PbLi2GeS4 (space group P4122) by r2SCAN -> total magnetic moment per atom 0.00 Bohr magnetons per atom
Pd2MgLi3Ge2 (space group P-4m2) by r2SCAN -> total magnetic moment per atom 0.00 Bohr magnetons per atom
Ag3TeI (space group Cc) by r²SCAN+rVV10 -> total magnetic moment per atom 0.00 Bohr magnetons per atom
Mn2SbI (space group R-3m) by r²SCAN+rVV10 -> total magnetic moment per atom 0.00 Bohr magnetons per atom